Computed values

We ran PET-OMAD-S (machine-learned potential) on ordered W0.5Mo0.5B2 [R-3m] (-0.75% (10-10) biaxial strain) and found that its E(ε) − E(0) is 2.270 meV/atom and its direction-averaged in-plane stress σip (positive for tension) is -5.324 GPa. When Mo3TaS6Se2 [Pm] (-1% (001) biaxial strain) is calculated with PBE+D3(BJ), the E(ε) − E(0) is 3.171 meV/atom and the direction-averaged in-plane stress σip (positive for tension) is -2.581 GPa.